Fe₂CoNi (P4/mmm), Ni-site Li (LiNi), 25% Li-doped; PW91; electronic density of states near the Fermi level (within about 0.4 eV): 0.942 states/eV per atom; spin polarization near the Fermi level: -68.26 %; cell spin magnetic moment: 30.51 μB; maximum local spin moment: 2.648 μB
HfTi4N5 (R-3m); GGA-PBE; electronic density of states near the Fermi level (within about 0.4 eV): 0.404 states/eV per atom
TaC (P6₃/mmc); GGA-PBEsol (remark: doubtful: it includes the strain energy of another functional's geometry); formation enthalpy: -0.44 eV per atom; vs lab value: TaC (Fm-3m): formation enthalpy -144 kJ/mol
W₂MoSi₅Ge (C2); PW91 (remark: doubtful: it includes the strain energy of another functional's geometry); W₂MoSi₆–W₂MoGe₆ mixing energy (C222 endmembers as reference): 14.38 meV atom⁻¹
ScIn₂GaO₆ (R3); GGA-PBE; theoretical widest band gap in the vicinity of the Fermi level: 2.177 eV; theoretical energy separation between the highest filled and lowest empty states: 2.177 eV
Sr2HfZrO6 (P4/mbm); GGA-PBEsol; Γ-point frequency of the computational cell's topmost phonon branch: 814.6 cm⁻¹
Sc3CoC4 (Immm), (100) surface, 6.8 Å film; SevenNet-0 (machine-learned potential); surface formation energy: 1.61 J/m2
HfZrTiN₃ (Imm2), (010) facet, 6.7 Å thick layer; GGA-PBE; work function Φ: 2.44 eV
B1 TiC; DFT-LDA; electronic density of states near the Fermi level (within about 0.4 eV): 0.159 states/eV per atom
Ti₄Nb₃Al₉ (P4/mmm), neutral Nb vacancy (VNb) (site 2 of 2), 32-atom supercell, elemental reference states; PET-OMAD-S (machine-learned potential); E_f: 1.73 eV
TiTaNbC₃ (I4mm), (110) facet, 8.8 Å thick layer; GGA-PBEsol; surface formation energy: 1.71 J/m2
BaSrTi2Te6 (P-6m2); LAK (remark: doubtful: it includes the strain energy of another functional's geometry); BaTiTe₃–SrTiTe₃ mixing energy (P63/mmc endmembers as reference): 0.995 meV atom⁻¹
InGaSe₂ (R3m), isolated sheet, 3-layer; PBE+D3(BJ); mean distance to the closest neighbouring atom: 2.573 angstrom; thickness between the outermost atoms: 21.40 angstrom; mean interlayer spacing ⟨d⟩: 8.140 angstrom
ZrAlC₂ (P4/mmm), (110) facet, 6.8 Å thick layer; GGA-PBEsol; work function Φ: 4.29 eV
WC-type MoN (P-6m2), (11-20) surface, 5.7 Å film; r2SCAN meta-GGA; work function Φ: 4.40 eV; vs lab value: MoN (phase not stated): work function 5.33 eV (capacitor top electrode material)
Mo₂S₂SeTe, Se-site As (AsSe) in a sheet, 25% As-doped; GGA-PBE; thickness between the outermost atoms: 3.440 angstrom; mean dopant-site bond length (CN = 3): 2.583 angstrom; relative variation of the area per atom: 1.105 %